Task: estimate the r2SCAN result for Hf2FePtSb2 (I-42d) (calculated at 600 K).
Answer: median mean free path of heat-carrying phonons 33 nm, median group velocity of heat-carrying phonons 2.4 km/s and thermal-conductivity-weighted median phonon lifetime 13 ps

Task: estimate the r²SCAN+rVV10 result for Rb2In2As2O (C2/m) (calculated at 300 K).
Answer: median mean free path of heat-carrying phonons 25 nm, median group velocity of heat-carrying phonons 1.7 km/s and thermal-conductivity-weighted median phonon lifetime 13 ps

Q: What does r²SCAN+rVV10 give for Ba2BiInS5 (Cmc21) (calculated at 600 K)?
A: The median mean free path of heat-carrying phonons is 10 nm, the median group velocity of heat-carrying phonons is 1.8 km/s and the thermal-conductivity-weighted median phonon lifetime is 5.5 ps.

Q: What does r²SCAN+U give for Co4Nb2O9 (P-3c1) (at 300 K)?
A: The median mean free path of heat-carrying phonons is 33 nm, the median group velocity of heat-carrying phonons is 3.1 km/s and the thermal-conductivity-weighted median phonon lifetime is 7.7 ps.